Simulation summary

When CuRh₂Ca₂Si₃ (space group Amm2) is calculated with r2SCAN meta-GGA, the principal EFG component V_zz at the Cu site is 6.70 ×10²¹ V/m², the EFG asymmetry parameter η at the Cu site is 0.79, the magnitude of the Cu quadrupole coupling constant is 35.6 MHz and the maximum copper nuclear quadrupole resonance (NQR) frequency is 19.6 MHz.
When BeBr2 (space group Ibam) is calculated with r2SCAN+rVV10, the principal EFG component V_zz at the Be site is 0.00 ×10²¹ V/m², the principal EFG component V_zz at the Br site is -22.7 ×10²¹ V/m², the EFG asymmetry parameter η at the Br site is 0.13, the magnitude of the Br quadrupole coupling constant is 170 MHz and the maximum bromine nuclear quadrupole resonance (NQR) frequency is 85.0 MHz.
When MgBiTeO₆ (space group P3̄1c) is calculated with r2SCAN meta-GGA, the principal EFG component V_zz at the Bi site is -5.14 ×10²¹ V/m², the EFG asymmetry parameter η at the Bi site is 0.00, the magnitude of the Bi quadrupole coupling constant is 52.4 MHz, the maximum bismuth nuclear quadrupole resonance (NQR) frequency is 8.74 MHz, the principal EFG component V_zz at the Mg site is 0.85 ×10²¹ V/m² and the EFG asymmetry parameter η at the Mg site is 0.00.
We ran r2SCAN meta-GGA on ZnRhCaGe₂ (space group I4̄m2) and found that its principal EFG component V_zz at the Ca site is -0.20 ×10²¹ V/m², its EFG asymmetry parameter η at the Ca site is 0.00, its magnitude of the Ca quadrupole coupling constant is 0.198 MHz, its maximum calcium nuclear quadrupole resonance (NQR) frequency is 0.042 MHz, its principal EFG component V_zz at the Rh site is -0.78 ×10²¹ V/m² and its EFG asymmetry parameter η at the Rh site is 0.00.
When AlGaIr₂Fe₂Zr₂ (space group P4̄m2) is calculated with r2SCAN meta-GGA, the principal EFG component V_zz at the Fe site is -6.75 ×10²¹ V/m², the EFG asymmetry parameter η at the Fe site is 0.18, the principal EFG component V_zz at the Ga site is 0.87 ×10²¹ V/m², the EFG asymmetry parameter η at the Ga site is 0.00, the magnitude of the Ga quadrupole coupling constant is 3.60 MHz and the maximum gallium nuclear quadrupole resonance (NQR) frequency is 1.80 MHz.
When Cu₂AgBaF₈ (space group I4̄) is calculated with r2SCAN+U, the principal EFG component V_zz at the Ag site is -10.5 ×10²¹ V/m², the EFG asymmetry parameter η at the Ag site is 0.00, the principal EFG component V_zz at the Ba site is 2.46 ×10²¹ V/m², the EFG asymmetry parameter η at the Ba site is 0.00, the magnitude of the Ba quadrupole coupling constant is 14.0 MHz and the maximum barium nuclear quadrupole resonance (NQR) frequency is 7.01 MHz.
When tin thiohypodiphosphate (space group P2₁/c) is calculated with r2SCAN meta-GGA, the principal EFG component V_zz at the Sn site is -10.1 ×10²¹ V/m², the EFG asymmetry parameter η at the Sn site is 0.55, the principal EFG component V_zz at the P site is 0.74 ×10²¹ V/m² and the EFG asymmetry parameter η at the P site is 0.87.
We ran r2SCAN meta-GGA on Be₈Os₃Ta (space group P3m1) and found that its principal EFG component V_zz at the Ta site is -6.58 ×10²¹ V/m², its EFG asymmetry parameter η at the Ta site is 0.00, its magnitude of the Ta quadrupole coupling constant is 504 MHz and its maximum tantalum nuclear quadrupole resonance (NQR) frequency is 108 MHz.
We ran r2SCAN meta-GGA on SrAg2In2 (space group C2/m) and found that its principal EFG component V_zz at the Sr site is -2.11 ×10²¹ V/m², its EFG asymmetry parameter η at the Sr site is 0.12, its magnitude of the Sr quadrupole coupling constant is 15.5 MHz, its maximum strontium nuclear quadrupole resonance (NQR) frequency is 2.59 MHz, its principal EFG component V_zz at the Ag site is 6.78 ×10²¹ V/m² and its EFG asymmetry parameter η at the Ag site is 0.58.
When Cd₂MgF₆ (space group P4₂/mnm) is calculated with r2SCAN meta-GGA, the principal EFG component V_zz at the Mg site is 0.60 ×10²¹ V/m², the EFG asymmetry parameter η at the Mg site is 0.48, the magnitude of the Mg quadrupole coupling constant is 2.89 MHz, the maximum magnesium nuclear quadrupole resonance (NQR) frequency is 0.833 MHz, the principal EFG component V_zz at the Cd site is 5.15 ×10²¹ V/m² and the EFG asymmetry parameter η at the Cd site is 0.04.
When ZrBi₃Rb₃S₈ (space group R3̄m) is calculated with r2SCAN+rVV10, the principal EFG component V_zz at the Rb site is -6.18 ×10²¹ V/m², the EFG asymmetry parameter η at the Rb site is 0.25, the magnitude of the Rb quadrupole coupling constant is 20.0 MHz, the maximum rubidium nuclear quadrupole resonance (NQR) frequency is 10.1 MHz, the principal EFG component V_zz at the Bi site is -4.62 ×10²¹ V/m² and the EFG asymmetry parameter η at the Bi site is 0.70.
We ran r2SCAN+U on VFrOF₃ (space group Pbam) and found that its principal EFG component V_zz at the O site is -2.36 ×10²¹ V/m², its EFG asymmetry parameter η at the O site is 0.52, its magnitude of the O quadrupole coupling constant is 1.46 MHz and its maximum oxygen nuclear quadrupole resonance (NQR) frequency is 0.418 MHz.
We ran r2SCAN meta-GGA on ZrNi6Ga6 (space group Immm) and found that its principal EFG component V_zz at the Zr site is -5.50 ×10²¹ V/m², its EFG asymmetry parameter η at the Zr site is 0.10, its magnitude of the Zr quadrupole coupling constant is 23.4 MHz and its maximum zirconium nuclear quadrupole resonance (NQR) frequency is 7.01 MHz.
When C13H9NO3 (space group P-1) is calculated with r2SCAN+rVV10, the principal EFG component V_zz at the N site is -7.51 ×10²¹ V/m², the EFG asymmetry parameter η at the N site is 0.24, the magnitude of the N quadrupole coupling constant is 3.71 MHz and the maximum nitrogen nuclear quadrupole resonance (NQR) frequency is 3.01 MHz.
We ran r2SCAN meta-GGA on Y8RuIn2 (space group C2/m) and found that its principal EFG component V_zz at the Ru site is -11.6 ×10²¹ V/m², its EFG asymmetry parameter η at the Ru site is 0.47, its magnitude of the Ru quadrupole coupling constant is 129 MHz, its maximum ruthenium nuclear quadrupole resonance (NQR) frequency is 37.1 MHz, its principal EFG component V_zz at the In site is -4.94 ×10²¹ V/m² and its EFG asymmetry parameter η at the In site is 0.63.
We ran r2SCAN+U on PaNi₂Rb₃O₆ (space group C2/m) and found that its principal EFG component V_zz at the Ni site is -0.86 ×10²¹ V/m², its EFG asymmetry parameter η at the Ni site is 0.44, its magnitude of the Ni quadrupole coupling constant is 3.38 MHz and its maximum nickel nuclear quadrupole resonance (NQR) frequency is 1.74 MHz.
We ran r2SCAN meta-GGA on orthorhombic cadmium diphosphide and found that its principal EFG component V_zz at the Cd site is -5.57 ×10²¹ V/m² and its EFG asymmetry parameter η at the Cd site is 0.40.
We ran r2SCAN+rVV10 on C₂H₁₀O₃S (space group P2₁/c) and found that its principal EFG component V_zz at the S site is -20.4 ×10²¹ V/m², its EFG asymmetry parameter η at the S site is 0.42, its magnitude of the S quadrupole coupling constant is 34.3 MHz and its maximum sulfur nuclear quadrupole resonance (NQR) frequency is 17.6 MHz.
We ran r2SCAN+U on CoInB₂O₆ (space group R3̄) and found that its principal EFG component V_zz at the O site is -9.51 ×10²¹ V/m², its EFG asymmetry parameter η at the O site is 0.34, its magnitude of the O quadrupole coupling constant is 5.89 MHz and its maximum oxygen nuclear quadrupole resonance (NQR) frequency is 1.73 MHz.
We ran r2SCAN+U on CaCoO3 (space group C2/c) and found that its principal EFG component V_zz at the Ca site is 1.94 ×10²¹ V/m², its EFG asymmetry parameter η at the Ca site is 0.59, its magnitude of the Ca quadrupole coupling constant is 1.92 MHz, its maximum calcium nuclear quadrupole resonance (NQR) frequency is 0.396 MHz, its principal EFG component V_zz at the Co site is 10.0 ×10²¹ V/m² and its EFG asymmetry parameter η at the Co site is 0.08.
When SnMg₄La₅ (space group P4/mmm) is calculated with r2SCAN meta-GGA, the principal EFG component V_zz at the Sn site is -4.33 ×10²¹ V/m² and the EFG asymmetry parameter η at the Sn site is 0.00.
When ZrAg₂Cs₂S₄ (space group C222) is calculated with r2SCAN+rVV10, the principal EFG component V_zz at the Cs site is -3.45 ×10²¹ V/m², the EFG asymmetry parameter η at the Cs site is 0.65, the magnitude of the Cs quadrupole coupling constant is 0.286 MHz, the maximum cesium nuclear quadrupole resonance (NQR) frequency is 0.059 MHz, the principal EFG component V_zz at the Zr site is 0.36 ×10²¹ V/m² and the EFG asymmetry parameter η at the Zr site is 0.50.
We ran r2SCAN+rVV10 on TaCs₃S₄ (space group Pnma) and found that its principal EFG component V_zz at the Ta site is -3.54 ×10²¹ V/m², its EFG asymmetry parameter η at the Ta site is 0.73, its magnitude of the Ta quadrupole coupling constant is 271 MHz and its maximum tantalum nuclear quadrupole resonance (NQR) frequency is 54.8 MHz.
We ran r2SCAN+rVV10 on CdKCsCl₄ (space group P2₁/m) and found that its principal EFG component V_zz at the Cs site is -4.17 ×10²¹ V/m², its EFG asymmetry parameter η at the Cs site is 0.29, its magnitude of the Cs quadrupole coupling constant is 0.346 MHz, its maximum cesium nuclear quadrupole resonance (NQR) frequency is 0.074 MHz, its principal EFG component V_zz at the K site is -1.04 ×10²¹ V/m² and its EFG asymmetry parameter η at the K site is 0.69.